Computed values

ordered NbSe$_{0.75}$S$_{1.25}$, nanosheet by rSCAN (remark: doubtful: it includes the strain energy of another functional's geometry) => mixing enthalpy ΔH$_{mix}$ with respect to NbS$_{2}$ and NbSe$_{2}$ in the same 2D structure -5.274 meV atom⁻¹